Simulation summary

## BiFe₂O₆Ru in R3, #146
SevenNet-l3i5 (machine-learned potential) results
isotropic shear modulus μ (Hill approximation): 39.60 GPa
isotropic Young's modulus in the Voigt–Reuss–Hill (VRH) scheme: 108.4 GPa
c11: 208.1 GPa
c12: 125.8 GPa
c13: 105.4 GPa
c33: 163.6 GPa

## BrPZn₂, freestanding sheet
PBEsol results
remark: doubtful
ionization potential (IP): 4.28 eV

## fluorite-type CoSi2 in Fm-3m
GFN1-xTB (tight binding) results
B0: 173 GPa
lab value: CoSi2 (Fm-3m): bulk modulus = 158 GPa (298 K, 660 A film on Si(100), from fitted C11 and C12, Brillouin scattering)

## vacancy-ordered double perovskite cesium hexaiodotellurate(IV)
MACE-MPA-0 (machine-learned potential) results
isotropic shear modulus μ (Hill approximation): 3.52 GPa
isotropic Young's modulus in the Voigt–Reuss–Hill (VRH) scheme: 9.14 GPa
c11: 10.78 GPa
c12: 6.02 GPa
c44: 4.57 GPa

## MoO₆Te in P4/mbm, #127
PBEsol results
V/N: 13.0 Å^3/atom

## BaCaO₆V₂ in P4/mmm, #123, spins antiparallel between neighbouring (001) planes
PBE results
remark: doubtful
largest local spin magnetic moment μ_spin: 0.285 Bohr magnetons

## NbY in Pm3̄m, #221
PBE results
DOS within ~0.2 eV of EF: 1.931 states/eV per atom
mean magnitude of the group velocity on the Fermi surface: 3.679 10⁵ m/s
energy difference ΔE with respect to the Cm phase: 288.1 meV atom⁻¹

## O₈Ti₃Zr in Cm, #8, ε_biax = -1% in the (100) plane
PBE results
lattice parameter a: 12.67 Å
b lattice parameter: 3.789 Å
c-axis length: 6.666 Å
ρ: 3.930 g/cc
mean nearest-neighbour (NN) spacing: 1.886 Å
minimum first-shell distance around O: 1.751 Å